1. orthorhombic Y$_3$PSe$_2$ (No. 71): DFT (r2SCAN) bulk modulus 84 GPa
2. orthorhombic ScAgGeS$_3$ (No. 63): DFT (r2SCAN) bulk modulus 48 GPa